Simulation summary

transition-state theory on r²SCAN+rVV10 predicts that the reaction [C2H2N3]* + Ru(EtCp)2 → EtCp* + [C2H2N3]Ru(EtCp) (Ru(EtCp)2 = bis(ethylcyclopentadienyl)ruthenium) at a full inhibitor layer of 1,2,4-triazole (bound by triazole + OH* → C2H2N3* + H2O; 3.4 per nm²), less one molecule per cell, on non-crystalline SiO2 with 4.1 surface OH groups per square nanometer (surface cell area 1.45 nm², p = 10 Pa) (remark: not checked against measurements; a higher saddle may lie on the way; from a constrained structure, not a true saddle; one patch of a glass that a learned potential made; the slab has a lower form; with estimated vibrations) has a log10(A / s⁻¹) for the reaction from the adsorbed state at 250 °C of 11.1 and a lg(k/s⁻¹) for the reaction starting from the adsorbed state, 250 °C of -24.0.
ωB97X-D3(BJ) gives the transition state of the gas-phase reaction HfCpCl3 + Si(NH2)4 → Hf(NHSi(NH2)3)CpCl2 + HCl (singlet path; second reactant: a molecular model of an amino group; surface modeled: silicon nitride) (remark: another of the model's groups binds in the highest saddle, which may lie too low) an imaginary frequency magnitude of 106 cm^-1, a hafnium–nitrogen interatomic distance for the additional bond joining the reactants of 2.37 Å, a Hf-N MBO (additional reactant–reactant bond) of 0.45 and a Hirshfeld fragment charge (first reactant) of -0.16 e.
r²SCAN+rVV10 gives wurtzite GaN with B on 16.7% of the cation sites ((0001) film at -1% biaxial strain, one quasi-random Ga40B8N48 cell) (remark: the same calculation in HSE06 missed its lab check) a calculated electronic band gap (counting any defect levels) of 2.77 eV.
PBEsol on r²SCAN geometries predicts that Ni migration by the vacancy mechanism in RuAl (space group Pm-3m) (on Al's site, paired with a vacancy of Al, rich limits set by the pure elements or spontaneous vacancies, ignoring other compounds) (remark: the same calculation in r2SCAN missed its lab check; a lower, disordered structure isn't counted; an upper bound; the vacancy wasn't relaxed in its final electronic state; diffusion in real samples may be far faster) has a Q with thermal equilibrium vacancies (Ru-rich limit) of 5.71 eV and a Q with thermal equilibrium vacancies (Al-rich limit) of 6.96 eV.
optB88-vdW//r²SCAN+rVV10 predicts that the reaction N-H* + MoO2(acac)2 → N-MoO2(acac)* + Hacac (MoO2(acac)2 = bis(acetylacetonato)dioxomolybdenum) on AlN(0001) with 0.75 ML NH2 + 0.25 ML NH3 on the surface Al atoms (1.00 nm² supercell) (remark: r2SCAN+rVV10 missed its lab check on barriers; a higher saddle may lie on the way; an unconfirmed saddle; crowded by its periodic images; the polar slab has an unscreened field) has an activation barrier relative to the adsorbed state of 1.95 eV.
r²SCAN-D4//ωB97X-D3(BJ) gives the gas-phase dissociative electron attachment e⁻ + Te(vinyl)2 → Te(vinyl) + C2H3⁻ (remark: not checked against measurements) a thermodynamic threshold energy at 0 K of 1.96 eV.
r2SCAN predicts that As on Ga's site next to N on As's site in zinc-blende GaAs (space group F-43m) (charge 0, atom: As with 3 As at 2.49 Å and 1 N at 3.00 Å, part of the defect) has a ground-state q_Bader(As) of 0.18 e and a defect-induced change in the Bader charge on arsenic of 0.85 e.
r2SCAN predicts that hexagonal Si3N4 (silicon nitride) (space group P6_3/m, hexagonal) (β-Si3N4 structure, under hydrostatic tensile stress) has a strain energy at 12% mean linear strain of 764.2 meV atom⁻¹, a strain energy at 13% mean linear strain of 871.0 meV atom⁻¹ and a strain energy at 13.5% mean linear strain of 924.9 meV atom⁻¹.
LDA gives Y-doped t-ZrO2 (P42/nmc) with 6.25% cation substitution, 1.56% charge-compensating and 3.12% uncompensated O vacancies per O site (relaxed lattice parameters and positions (zero stress), one Zr30Y2O61 SQS, no configurational averaging) (remark: the same calculation in r2SCAN+rVV10 missed its lab check) a ΔE vs. Pca2_1 of -32.8 meV per formula unit.
r²SCAN on r²SCAN+rVV10 geometries predicts that a C atom (bonded to 3 H and C) of intact adsorbed EtOH on Ir(111), with a quarter layer of O in fcc hollows (2×2) (coverage 0.98 per nm²) has a Bader atomic charge q(C) in the electronic ground state of 0.01 e, a Bader charge of C with the core hole (hole charge included) of -1.12 e and an increase in the adsorbate's Bader electron population with the core hole (an overestimate of the charge transfer) of 0.23.
transition-state theory on ωB97M-V//r²SCAN+rVV10 gives MoO2Cl2 adsorbed on a full inhibitor layer of (diethylamino)trimethylsilane (bound by SiMe3(NEt2) + H* → SiC3H9* + C4H11N; 2.7 per nm²), less one molecule per cell, on non-crystalline Al2O3 with 7.2 surface OH groups per square nanometer (1.11 nm² supercell) (remark: not checked against measurements; one patch of a glass that a learned potential made; the slab has a lower form; with estimated vibrations) an Arrhenius desorption activation energy of the intact molecule at 400 °C of 1.25 eV, a log10(k_des/s⁻¹) for molecular desorption at 250 °C of 5.7, a log10(k_des/s⁻¹) for molecular desorption at 400 °C of 8.5 and a log10(k_des/s⁻¹) for molecular desorption at 550 °C of 10.1.
r2SCAN predicts that erbium-doped GaN, rocksalt phase, doping level 25% of cation sites (relaxed lattice parameters and positions (zero stress), one Ga36Er12N48 SQS, no configurational averaging) (remark: the same calculation in r2SCAN+rVV10 missed its lab check) has an energy relative to the wurtzite phase of 570.2 meV per formula unit.